Task: estimate the SevenNet-0 (machine-learned potential) result for Co2NiSi2V (Pmc2_1, orthorhombic).
Answer: formation energy per atom -0.55 eV per atom

Task: estimate the PBE result for AgCuCl2 (P3m1) (-2.4% biaxial strain in the (0001) plane).
Answer: strain component in the direction normal to (0001) 2.415 %

Q: What does PBEsol give for Al2FeRu (P4/mmm, tetragonal) (6 GPa)?
A: The DOS within ~0.2 eV of EF is 0.919 states/eV per atom, the Fermi-surface average of vF is 3.587 10⁵ m/s, the spin polarization near the Fermi level is -43.37 % and the maximum site-projected spin moment is 0.774 Bohr magnetons.

Task: estimate the MS2 result for HfNi6Zr (P-6m2, hexagonal).
Answer: DOS within ~0.2 eV of EF 0.234 states/eV per atom